C$_{12}$H$_{18}$N$_{2}$O$_{3}$S (space group P$\bar{1}$, No. 2) was studied in HSE, where its calculated least direct gap equals 5.00 eV and its calculated band gap with spin-orbit coupling equals 4.97 eV.
Within HSE, Cs$_{3}$CrF$_{6}$ (space group C2/m, No. 12) is found to have a calculated least direct gap of 6.00 eV.
Ba$_{2}$HfP$_{2}$N$_{6}$ (space group R$\bar{3}$m, No. 166) was studied in r²SCAN, where its calculated least direct gap equals 1.59 eV and its calculated band gap with spin-orbit coupling equals 1.59 eV.
Cs$_{3}$Ce$_{3}$SnS$_{8}$ (space group R$\bar{3}$m, No. 166) was studied in HSE, where its calculated least direct gap equals 0.74 eV.
KMnSn$_{2}$Cl$_{8}$ (space group P$\bar{1}$, No. 2) was studied in HSE, where its calculated least direct gap equals 1.62 eV and its calculated band gap with spin-orbit coupling equals 1.50 eV.
C$_{18}$H$_{18}$S$_{4}$ (space group P2$_{1}$/c, No. 14) was studied in HSE, where its calculated least direct gap equals 2.92 eV and its calculated band gap with spin-orbit coupling equals 2.92 eV.
Within HSE, RbTlS (space group Pnma, No. 62) is found to have a calculated least direct gap of 2.45 eV, a calculated band gap with spin-orbit coupling of 2.27 eV and a calculated least direct gap with spin-orbit coupling of 2.35 eV.
Within r²SCAN, RbGaSn (space group P6$_{3}$/mmc, No. 194) is found to have a calculated least direct gap of 0.08 eV and a calculated band gap with spin-orbit coupling of 0.00 eV.
ScIn(AsO4)2 (space group I-4m2) was studied in HSE, where its calculated least direct gap equals 4.86 eV and its calculated band gap with spin-orbit coupling equals 4.86 eV.
Within HSE, Sr$_{3}$PtO$_{6}$ (space group R$\bar{3}$, No. 148) is found to have a calculated least direct gap of 0.71 eV.
Within r²SCAN, BaMgSi (space group Pnma, No. 62) is found to have a calculated least direct gap of 0.28 eV.
PoS (polonium sulfide) (space group P1, No. 1) was studied in HSE, where its calculated least direct gap equals 1.38 eV, its calculated band gap with spin-orbit coupling equals 0.63 eV and its calculated least direct gap with spin-orbit coupling equals 1.00 eV.